Formula & Symmetry & Method & Remark & Formation energy [eV/atom] \\
\hline
Sr2ZnSb2 & Cmc21, no. 36 & HSE & - & -0.96 \\
Hf2RuRh & Fm-3m, no. 225 & GGA-PBEsol & - & -0.78 \\
Sc3Ga4Ge2 & P-62m & GGA-PBEsol & - & -0.58 \\
TiNi5Cu2 & I4/mmm, no. 139 & MACE-MPA-0 (machine-learned potential) & - & -0.23 \\
Cd3HgS2Te2 & P3m1 & HSE & - & -0.54 \\
BaCa2Mg & P4/mmm, no. 123 & PET-OMAD-S (machine-learned potential) & - & -0.01 \\
β-Li3TaO4 & - & r2SCAN+rVV10 & doubtful: it includes the strain energy of another functional's geometry & -2.75 \\
SrCaNCl & R3m, no. 160 & LDA & doubtful: it includes the strain energy of another functional's geometry & -1.76 \\
PdAuSnBi & P3m1, no. 156 & GGA-PBEsol & - & -0.28 \\
Cu4Si2Te3Se3 & P1 & GGA-PBEsol & - & -0.15 \\
In3Ga4PAs6 & Cm, no. 8 & GGA-PBEsol & - & -0.25 \\
VFe2Sn2Pb & Cmmm & r²SCAN & - & 0.11 \\